Computed values

With PET-OMat-S (machine-learned potential), we obtain for half-Heusler YNiBi a polycrystalline shear modulus in the Voigt-Reuss-Hill approximation of 51.52 GPa, an isotropic Young's modulus in the Voigt–Reuss–Hill (VRH) scheme of 127.6 GPa, a C11 of 164.4 GPa, a C12 of 39.96 GPa, a C44 of 45.39 GPa and a Poisson's ratio (Hill) of 0.239.
Calculations on trigonal ordered In$_{0.5}$Al$_{0.5}$N in P3m1, trigonal with DFT-PBE yield a polycrystalline shear modulus in the Voigt-Reuss-Hill approximation of 74.49 GPa, an isotropic Young's modulus in the Voigt–Reuss–Hill (VRH) scheme of 191.4 GPa, a C11 of 246.6 GPa, a C12 of 96.27 GPa and a C13 of 84.33 GPa.
With DFT (LDA), we obtain for B1 GaN a polycrystalline shear modulus in the Voigt-Reuss-Hill approximation of 163.3 GPa, an isotropic Young's modulus in the Voigt–Reuss–Hill (VRH) scheme of 400.5 GPa, a C11 of 380.6 GPa, a C12 of 175.6 GPa and a C44 of 223.1 GPa. As measured, GaN (P63mc) has a Young's modulus of 290 GPa. As measured, GaN (hexagonal, P63mc) has a shear modulus of 121 GPa (Voigt average of measured single-crystal stiffnesses).
With PET-OMat-S (machine-learned potential), we obtain for cubic Ca3 O4 Ta1 in Pm-3m, cubic a polycrystalline shear modulus in the Voigt-Reuss-Hill approximation of 64.05 GPa, an isotropic Young's modulus in the Voigt–Reuss–Hill (VRH) scheme of 163.4 GPa, a C11 of 252.1 GPa, a C12 of 55.95 GPa, a C44 of 47.83 GPa and a maximum phonon frequency at Γ (simulation cell) of 435.1 1/cm.